First-principles data

HSE06 predicts that iodine on the selenium site (site 2 of 4) in KAsSe2 (space group Cc) (1/16 substitution) (remark: doubtful: it includes the strain energy of another functional's geometry) has a substitution energy of 0.75 eV.
PET-OMat-S (machine-learned potential) gives gallium on the tantalum site in tantalum tetratelluride (space group C2/c) (1/6 substitution) a substitution energy of 1.83 eV.